Simulation summary

We ran r²SCAN+rVV10 on wurtzite GaN with Zn on 25% of the cation sites and W on 8.33% of the cation sites (stress-free, one quasi-random Ga32Zn12W4N48 cell, single domain) (remark: this method missed its lab check; the gap is narrow, which makes responses unsure) and found that its 33 component of the piezoelectric strain tensor d is 3.2 pm/V, its 31 component of the piezoelectric strain tensor d is -1.5 pm/V, its 15 component of the piezoelectric strain tensor d is -3.1 pm/V and its d33,f with in-plane substrate clamping, along c is 2.34 pm/V.

We ran r²SCAN+rVV10 on wurtzite AlN with Mg on 16.7% of the cation sites and Ge on 16.7% of the cation sites (stress-free, one quasi-random Al32Mg8Ge8N48 cell, single domain) (remark: this method missed its lab check) and found that its 33 component of the piezoelectric strain tensor d is 5.2 pm/V, its 31 component of the piezoelectric strain tensor d is -2.2 pm/V, its 15 component of the piezoelectric strain tensor d is -3.1 pm/V and its d33,f with in-plane substrate clamping, along c is 3.89 pm/V.